Calculated properties

[r2SCAN+rVV10] C22H28MnN4O6 (P-1): dE_g/dP = -115 meV/GPa, calculated volumetric deformation potential of the energy gap = 1.84 eV, calculated slope of the minimum direct gap vs. ln(V/V0) = 1.76 eV, slope of ln(magnetic moment) vs. ln(volume) = 0.00, bulk modulus (K) = 16.1 GPa
[DFT (r2SCAN)] BaSm2Ti3O10 (Cmcm) (remark: 4f levels left out): dE_g/dP = 4.0 meV/GPa, calculated volumetric deformation potential of the energy gap = -0.57 eV, calculated slope of the minimum direct gap vs. ln(V/V0) = -0.46 eV, bulk modulus (K) = 142 GPa
[r2SCAN+rVV10] C14H8Mn2MoN12 (P-1): dE_g/dP = -180 meV/GPa, calculated volumetric deformation potential of the energy gap = 3.52 eV, calculated slope of the minimum direct gap vs. ln(V/V0) = 3.52 eV, slope of ln(magnetic moment) vs. ln(volume) = -0.01, bulk modulus (K) = 19.6 GPa
[r2SCAN+rVV10] InF (Pbcm): dE_g/dP = -230 meV/GPa, calculated volumetric deformation potential of the energy gap = 4.72 eV, calculated slope of the minimum direct gap vs. ln(V/V0) = 5.52 eV, bulk modulus (K) = 20.5 GPa
[r2SCAN+U] BaGd2NiO5 (Immm): dE_g/dP = -30.1 meV/GPa, calculated volumetric deformation potential of the energy gap = 4.19 eV, calculated slope of the minimum direct gap vs. ln(V/V0) = 3.33 eV, slope of ln(magnetic moment) vs. ln(volume) = 0.02, bulk modulus (K) = 139 GPa
[DFT (r2SCAN)] Rb2Ti4O9 (C2/m): dE_g/dP = 9.8 meV/GPa, calculated volumetric deformation potential of the energy gap = -0.64 eV, calculated slope of the minimum direct gap vs. ln(V/V0) = -0.97 eV, bulk modulus (K) = 65.8 GPa
[DFT (r2SCAN)] Tl2WO4 (P-3m1): dE_g/dP = -118 meV/GPa, calculated volumetric deformation potential of the energy gap = 3.24 eV, calculated slope of the minimum direct gap vs. ln(V/V0) = 3.16 eV, bulk modulus (K) = 27.4 GPa
[DFT (r2SCAN)] In2AlCrSe6 (C2/c): dE_g/dP = 38.1 meV/GPa, calculated volumetric deformation potential of the energy gap = -2.23 eV, slope of ln(magnetic moment) vs. ln(volume) = 0.44, bulk modulus (K) = 58.4 GPa
[r2SCAN+rVV10] Tl3Re2OCl10 (I4/mmm): dE_g/dP = -26.6 meV/GPa, calculated volumetric deformation potential of the energy gap = 0.70 eV, calculated slope of the minimum direct gap vs. ln(V/V0) = 0.36 eV, slope of ln(magnetic moment) vs. ln(volume) = 0.32, bulk modulus (K) = 26.1 GPa
[DFT (r2SCAN)] Ruddlesden–Popper Sr4Ti3O10: dE_g/dP = 11.1 meV/GPa, calculated volumetric deformation potential of the energy gap = -1.81 eV, calculated slope of the minimum direct gap vs. ln(V/V0) = -1.35 eV, bulk modulus (K) = 163 GPa
[DFT (r2SCAN)] SrNi2S4 (P2_1/m): dE_g/dP = 7.2 meV/GPa, calculated volumetric deformation potential of the energy gap = -0.42 eV, calculated slope of the minimum direct gap vs. ln(V/V0) = 0.20 eV, bulk modulus (K) = 58.2 GPa
[DFT (r2SCAN)] CaSmCuO3Cl (P4/nmm) (remark: 4f levels left out; 4f moments left out): dE_g/dP = 0.1 meV/GPa, calculated volumetric deformation potential of the energy gap = 0.00 eV, calculated slope of the minimum direct gap vs. ln(V/V0) = -0.22 eV, slope of ln(magnetic moment) vs. ln(volume) = 0.12, bulk modulus (K) = 65.7 GPa
[DFT (r2SCAN)] La3AlTiS7 (P6_3): dE_g/dP = -14.3 meV/GPa, calculated volumetric deformation potential of the energy gap = 0.85 eV, calculated slope of the minimum direct gap vs. ln(V/V0) = 0.72 eV, slope of ln(magnetic moment) vs. ln(volume) = 0.05, bulk modulus (K) = 59.3 GPa
[r2SCAN+U] ZnMn3F8 (C222): dE_g/dP = 2.9 meV/GPa, calculated volumetric deformation potential of the energy gap = -0.14 eV, calculated slope of the minimum direct gap vs. ln(V/V0) = -0.23 eV, slope of ln(magnetic moment) vs. ln(volume) = 0.04, bulk modulus (K) = 47.4 GPa
[r2SCAN+rVV10] K4Au2BiSb (Amm2): dE_g/dP = 4.8 meV/GPa, calculated volumetric deformation potential of the energy gap = -0.09 eV, calculated slope of the minimum direct gap vs. ln(V/V0) = 0.05 eV, bulk modulus (K) = 18.8 GPa
[r2SCAN+U+rVV10] CrOF (Cmcm): dE_g/dP = 20.8 meV/GPa, calculated volumetric deformation potential of the energy gap = -0.75 eV, calculated slope of the minimum direct gap vs. ln(V/V0) = -0.76 eV, slope of ln(magnetic moment) vs. ln(volume) = 0.03, bulk modulus (K) = 35.9 GPa
[r2SCAN+rVV10] P3N3Br3F3 (Cmc2_1): dE_g/dP = 34.1 meV/GPa, calculated volumetric deformation potential of the energy gap = -0.37 eV, calculated slope of the minimum direct gap vs. ln(V/V0) = -0.40 eV, bulk modulus (K) = 10.9 GPa
[r2SCAN+rVV10] AsSe2 (C2/m): dE_g/dP = -54.1 meV/GPa, calculated volumetric deformation potential of the energy gap = 1.24 eV, calculated slope of the minimum direct gap vs. ln(V/V0) = 3.25 eV, bulk modulus (K) = 22.9 GPa
[DFT (r2SCAN)] Ca3C3Cl2 (Cmcm): dE_g/dP = -2.1 meV/GPa, calculated volumetric deformation potential of the energy gap = 0.13 eV, calculated slope of the minimum direct gap vs. ln(V/V0) = -0.15 eV, bulk modulus (K) = 61.6 GPa
[DFT (r2SCAN)] CsMg2Zn2P3 (Pmmm): dE_g/dP = 3.6 meV/GPa, calculated volumetric deformation potential of the energy gap = -0.13 eV, calculated slope of the minimum direct gap vs. ln(V/V0) = -0.13 eV, bulk modulus (K) = 35.8 GPa
[r2SCAN+rVV10] C8H12N2O3 (P-1): dE_g/dP = -87.9 meV/GPa, calculated volumetric deformation potential of the energy gap = 1.14 eV, calculated slope of the minimum direct gap vs. ln(V/V0) = 0.65 eV, bulk modulus (K) = 13.0 GPa
[DFT (r2SCAN)] aluminate sodalite Cd4Al6O12Te: dE_g/dP = 51.7 meV/GPa, calculated volumetric deformation potential of the energy gap = -5.54 eV, calculated slope of the minimum direct gap vs. ln(V/V0) = -5.68 eV, bulk modulus (K) = 107 GPa
[DFT (r2SCAN)] K2Nd2IrO7 (R-3c) (remark: 4f levels left out; 4f moments left out): dE_g/dP = -8.1 meV/GPa, calculated volumetric deformation potential of the energy gap = 0.68 eV, calculated slope of the minimum direct gap vs. ln(V/V0) = 0.93 eV, slope of ln(magnetic moment) vs. ln(volume) = 0.12, bulk modulus (K) = 84.3 GPa
[r2SCAN+rVV10] C12H12Br2N2Zn (P-1): dE_g/dP = -59.0 meV/GPa, calculated volumetric deformation potential of the energy gap = 0.81 eV, calculated slope of the minimum direct gap vs. ln(V/V0) = 0.72 eV, bulk modulus (K) = 13.7 GPa
[DFT (r2SCAN)] TmNbO4 (C2/c) (remark: 4f levels left out): dE_g/dP = -1.9 meV/GPa, calculated volumetric deformation potential of the energy gap = 0.31 eV, calculated slope of the minimum direct gap vs. ln(V/V0) = -0.95 eV, bulk modulus (K) = 162 GPa
[r2SCAN+rVV10] PtPS (Pbcn): dE_g/dP = -61.2 meV/GPa, calculated volumetric deformation potential of the energy gap = 2.94 eV, calculated slope of the minimum direct gap vs. ln(V/V0) = 3.42 eV, bulk modulus (K) = 48.0 GPa
[DFT (r2SCAN)] Pr2Fe2O3S2 (I4/mmm) (remark: 4f levels left out; 4f moments left out): dE_g/dP = -3.0 meV/GPa, calculated volumetric deformation potential of the energy gap = 0.27 eV, calculated slope of the minimum direct gap vs. ln(V/V0) = 0.23 eV, slope of ln(magnetic moment) vs. ln(volume) = 0.12, bulk modulus (K) = 89.6 GPa
[r2SCAN+rVV10] C3H5N5O3Zn (Cc): dE_g/dP = -45.8 meV/GPa, calculated volumetric deformation potential of the energy gap = 1.46 eV, calculated slope of the minimum direct gap vs. ln(V/V0) = 1.06 eV, bulk modulus (K) = 31.9 GPa
[r2SCAN+rVV10] C14H16N6NiO4S2 (P-1): dE_g/dP = -91.4 meV/GPa, calculated volumetric deformation potential of the energy gap = 1.33 eV, calculated slope of the minimum direct gap vs. ln(V/V0) = 1.52 eV, slope of ln(magnetic moment) vs. ln(volume) = 0.01, bulk modulus (K) = 14.5 GPa
[DFT (r2SCAN)] KPdF3 (Pm-3m): dE_g/dP = -12.8 meV/GPa, calculated volumetric deformation potential of the energy gap = 0.97 eV, slope of ln(magnetic moment) vs. ln(volume) = 0.42, bulk modulus (K) = 75.6 GPa
[DFT (r2SCAN)] BiScO3 (C2/m): dE_g/dP = -33.2 meV/GPa, calculated volumetric deformation potential of the energy gap = 3.25 eV, calculated slope of the minimum direct gap vs. ln(V/V0) = 3.73 eV, bulk modulus (K) = 97.9 GPa
[DFT (r2SCAN)] CaZn2N2 (P-3m1): dE_g/dP = 33.7 meV/GPa, calculated volumetric deformation potential of the energy gap = -4.55 eV, calculated slope of the minimum direct gap vs. ln(V/V0) = -4.55 eV, bulk modulus (K) = 135 GPa